Computed values

At the r²SCAN level, an O atom (bonded to 1 In and 2 Ga; 3.52 Å from the defect) at an O vacancy (charge +2; the missing O was bonded to 3 Ga; nearest metals Ga at 1.7 Å, Ga at 2.1 Å, Ga at 2.2 Å, Ga at 2.4 Å and Ga at 3.2 Å) in amorphous In-Ga oxide (In:Ga = 1:5) (remark: such values missed their lab check; a learned potential made the glass) shows a ¹⁷O quadrupolar coupling constant C_Q of -5.04 MHz and an electric-field-gradient (EFG) asymmetry η of 0.77.

According to harmonic transition-state theory on RPBE//rev-vdW-DF2, the step NH3* + Cl* → NH2* + HCl* on Rh(111) with a preadsorbed Cl coverage of 4.0 nm⁻² (surface cell area 1.01 nm²) (remark: an adsorbed state may be short-lived; only an estimate, as no saddle converged) has a base-10 logarithm of the per-site reverse rate constant in s⁻¹ at 300 °C and unit coverages of 10.5.

At the r²SCAN+rVV10 level, a rutile cell of 8 TiO2 formula units with substitution of 2 Sc for Ti and 2 Cl for O (lowest arrangement found, stress-free, space group Imma) (remark: not checked against measurements) shows a mean distance between titanium and its coordinating neighbours of 1.929 Å, a d_min of Ti bonds of 1.828 Å, an effective number of neighbours coordinating titanium of 5, a maximum displacement of titanium atoms from their ideal sites of 0.45 Å, a mean distance between scandium and its coordinating neighbours of 2.121 Å and a d_min of Sc bonds of 2.078 Å.

According to r²SCAN+rVV10, a self-standing TiO2(010) film of 6 cationic layers derived from the bulk brookite structure (bare slab, Miller indices for a 9.2 × 5.4 × 5.1 Å cell) (remark: not checked against measurements; the k-mesh can miss a band edge) has an electron affinity from the bulk CBM, averaged over both surfaces of 4.72 eV.

At the HSE06-D3(BJ)//r²SCAN+rVV10 level, an inhibitor layer of (dimethylamino)trimethylsilane (bound by SiMe3(NMe2) → SiC3H9* + C2H6N*, opening a bond of the surface) on a-SiO2 with 4.1 F/nm² (1.45 nm² supercell) (remark: r2SCAN+rVV10 missed its lab check on layers' densities and losses; one more molecule would fit; one patch of a glass that a learned potential made; sensitive to the site; the slab has a lower form; this layer may not form) shows a differential reaction energy per molecule between coverages of 0 and 0.7 nm⁻² of -2.43 eV and a differential reaction energy per molecule between coverages of 0.7 and 1.4 nm⁻² of -0.74 eV.

According to r²SCAN+rVV10, wurtzite Al0.75Sc0.25N with Y on 16.7% of the cation sites ((0001) film at 0% biaxial strain, one quasi-random Al28Sc12Y8N48 cell) has an effective number of nearest neighbors of N of 3.6 and an average bond length lav of N of 1.972 Å.

According to r²SCAN ΔSCF on r²SCAN+rVV10 geometries, a C atom (bonded to 3 H and C) of intact adsorbed EtCOOH on a-Al2O3 with OH coverage of 7.2 nm⁻² (θ = 0.90 nm⁻²) (remark: not checked against measurements; one small patch, and a learned potential made the glass; the surface is metastable, as it has a lower form) has a core-level C 1s binding-energy shift (relative to C bonded to 3 H and C in gaseous EtCOOH) of -0.38 eV, an initial-state part of the C 1s shift (relative to C bonded to 3 H and C in gaseous EtCOOH) of 0.42 eV and a final-state (screening) part of the C 1s shift (relative to C bonded to 3 H and C in gaseous EtCOOH) of -0.80 eV.

At the HSE06 at r²SCAN's lattice level, O on N's site next to interstitial O in β-Si3N4 (P63/m) (charge -1, Cs symmetry) (remark: the structure may be metastable in r2SCAN) shows a ⟨d(O–Si)⟩ (2 neighbors, defect O with the larger minimum O–Si distance) of 1.642 Å and a shortest O–Si bond length at the defect of 1.602 Å.

According to HSE06-D3//r²SCAN+rVV10, ZrCp(NMe2)3 adsorbed on hydroxylated monoclinic HfO2(-111), with 2.3 terminal OH and 2.3 bridging OH per nm² (intact molecule, surface coverage 0.76 nm^-2) (remark: not checked against measurements) has a binding energy to the surface (negative if bound) of -1.72 eV.

According to LDA, tetragonal P42/nmc Hf0.5Zr0.5O2 with Ti substituting 12.5% of the cations (polar-phase (001) in-plane lattice, ε∥ = 0%, this phase in its lowest-energy epitaxial orientation, single quasirandom Hf14Zr14Ti4O64 supercell) (remark: not checked against measurements; the tetragonal cell is distorted, and is tetragonal only on average) has a mean optical dielectric constant of 5.51.

According to r²SCAN+rVV10//rev-vdW-DF2, the reaction HCO* → CH* + O* on Si-terminated Mo3Si(110) (remark: not checked against measurements) has a reaction energy for separately adsorbed reactants and products of -0.93 eV.

According to rev-vdW-DF2 on r²SCAN+rVV10 geometries, the reaction Si-C + H2 → Si-H + H-C of one molecule with one Si-C bond in amorphous SiBCN (hydrogen content 8 at.%, cell composition Si28B24N54C8H10) (lowest identified by screening such bonds) (remark: barely checked against measurements; the glass is a bond-switching model; this glass's gap and easiest reactions may be those of defects; probably about 0.2 eV too low, to judge by coupled cluster on molecules; the attacked bond doesn't fully break) has a reaction barrier measured from the free molecule and the empty glass of 0.87 eV.

At the scalar-relativistic r²SCAN level, a two-atom system of uncharged Ca and Rb in free space (lowest electronic state found, relative to the separated-atom limit) (remark: not checked against measurements) shows an interatomic potential at 2 Å of 5.867 eV, an interatomic potential at 2.2 Å of 3.481 eV, an interatomic potential at 2.4 Å of 2.195 eV, an interatomic potential at 2.6 Å of 1.443 eV, an interatomic potential at 2.8 Å of 0.958 eV and an interatomic potential at 3 Å of 0.629 eV.

According to HSE06 on r²SCAN geometries, a Zn atom (bonded to 4 O; 2.48 Å from the defect) at interstitial H (charge -1; as a hydroxyl; nearest metals Zn at 2.5 Å, Ga at 2.6 Å, Ga at 2.6 Å, Zn at 2.7 Å and In at 3.0 Å) in am-InGaZnO4 (remark: such values missed their lab check; a learned potential made the glass; it may ionize in a larger cell; metals trap two of the electrons, and in HSE06 such forms are almost never as stable as charge +1; includes a lasting rearrangement of the glass) has a ⁶⁷Zn NMR quadrupolar coupling parameter C_Q of 19.8 MHz.

According to rev-vdW-DF2//r²SCAN+rVV10, the etch step NF3(g) → F (on 1 Si) + NF2 (near the surface, with no covalent bond to it) (NF3 breaking its N-F bond) on CoSi2(111) (Si/Co/Si top trilayer, no adsorbates) (1.10 nm² surface cell) (remark: not checked against measurements; the path was followed in a higher electronic state) has an activation energy from the adsorbed state of 0.17 eV, a transition state energy with respect to the separated reactants of 0.05 eV, a reverse reaction barrier of 2.12 eV and an effective activation energy Ea,eff (largest uphill climb from any state to a later one) of 0.17 eV.

According to HSE06 on r²SCAN+rVV10 geometries, t-phase ZrO2 (space group P42/nmc) (on a (011) polar-phase template at -2% epitaxial strain, each phase in its own minimum-energy orientation) (remark: not checked against measurements) has a computed band-gap energy of 5.7 eV.

According to ωB97X-D3(BJ), gaseous MoF(OH)⁺ (quartet, cation of: fluoro(hydroxo)molybdenum) has a zero-point energy of 0.412 eV.

According to r²SCAN + a Boltzmann size-effect model, CsCl-type LuPd (Pm-3m) ((110) top surface, current along [001], single crystal with fully diffuse surfaces) (remark: not checked against measurements; its bulk resistivity comes from a calculation that missed its lab check) has a ρ(295 K) of a square wire, w = h = 5 nm of 17.3 uOhm cm, a ρ(295 K) of a square wire, w = h = 10 nm of 12.8 uOhm cm and a ρ(295 K) of a square wire, w = h = 20 nm of 10.3 uOhm cm.

According to r²SCAN, wurtzite GaN co-doped with Mg (25% of cation sites) and Ta (12.5% of cation sites) (stress-free, Ga30Mg12Ta6N48 SQS supercell, one configuration) (remark: the same calculation in r2SCAN+rVV10 missed its lab check) has an ε∞ perpendicular to c of 5.50 and an ε∞ parallel to c of 5.71.

According to harmonic transition-state theory on optB88-vdW//rev-vdW-DF2, the reaction cyclo[CCHCHCHCH]* → CHCHCHCHC* on Ni/Si-terminated NiSi(010) (axes b < a < c) (remark: the same calculation in rev-vdW-DF2 missed its lab check on barriers; the surface itself rearranges) has a log10 of the reverse rate constant in s⁻¹ at 300 °C of -3.2.

According to LAK on r²SCAN geometries, an H on metal at interstitial H (charge -1) in Ga-Zn-O in the amorphous phase (Ga:Zn at. ratio 5:1) (remark: such values missed their lab check, which had only other elements; a learned potential made the glass; some sites include a lasting rearrangement of the glass; most sites probably have a lower form) has an absolute ²H quadrupole coupling constant C_Q, averaged over 8 sites of 0.076 MHz, a magnitude of the ²H NQCC C_Q, lowest of 8 sites of 0.040 MHz, a max. absolute ²H QCC (C_Q, 8 sites) of 0.119 MHz and a 1σ width of the distribution of ²H quadrupolar coupling (C_Q) magnitudes over 8 sites of 0.024 MHz.

According to r²SCAN, wurtzite GaN co-doped with Ca (4.17% of cation sites) and Ta (2.08% of cation sites) (zero external stress, random alloy modelled by one Ga45Ca2TaN48 SQS, no domain walls) (remark: not checked against measurements) has an elastic tensor component C11 of 332 GPa, an elastic tensor component C12 of 129 GPa, an elastic tensor component C13 of 100 GPa, an elastic tensor component C33 of 352 GPa and an elastic tensor component C44 of 89 GPa.

According to rev-vdW-DF2, SiBr3CH3(ads) → SiBr2CH3(ads) + Br(ads) on the W(110) surface (remark: not checked against measurements) has a reaction energy for separately adsorbed reactants and products of -2.65 eV.

At the r²SCAN+rVV10 level, zinc blende Al0.75Sc0.25N doped with 12.5% Gd on the cation sites (stress-free, Al30Sc12Gd6N48 SQS supercell, one configuration) shows an effective number of nearest neighbors of Al of 4.0, an average bond length lav of Al of 1.919 Å, an effective number of nearest neighbors of Sc of 4.0, an average bond length lav of Sc of 2.080 Å, an effective number of nearest neighbors of Gd of 4.0 and an average bond length lav of Gd of 2.244 Å.